First-principles data

With r²SCAN, we obtain for a Zn atom (bonded to 4 O; to 5 O without the defect; 3.72 Å from the defect) at interstitial H (charge -1; as a hydroxyl; nearest metals Ga at 2.4 Å, Zn at 2.5 Å, In at 3.1 Å, Ga at 3.4 Å and Zn at 3.6 Å) in a-InGaZnO$_4$ (low density, 5.53 g/cc) (remark: not checked against measurements; a learned potential made the glass; metals trap two of the electrons, and in HSE06 such forms are almost never as stable as charge +1; includes a lasting rearrangement of the glass; without the cell's charged background, about 0.2 eV higher per unit of positive charge; with the core hole its sign may differ) a Zn 1s binding energy shift without final-state effects, relative to the Zn average in the defect-free film of 0.21 eV and a Zn 1s binding energy shift in the initial-state approximation, relative to the same atom without the defect of 0.38 eV.
Calculations on a Zn atom (bonded to 5 O; 3.16 Å from the defect) at interstitial H (charge -1; as H on metal; nearest metals Zn at 1.7 Å, In at 2.0 Å, In at 2.8 Å, In at 3.0 Å and Zn at 3.1 Å) in non-crystalline In–Ga–Zn oxide with [In]:[Ga]:[Zn] = 5:1:6 with r²SCAN (remark: not checked against measurements; a learned potential made the glass; usually not the lowest form at this charge; without the cell's charged background, about 0.2 eV higher per unit of positive charge; with the core hole its sign may differ) yield a Zn 1s binding energy shift without final-state effects, relative to the Zn average in the defect-free film of -0.39 eV and a Zn 1s binding energy shift in the initial-state approximation, relative to the same atom without the defect of -0.01 eV.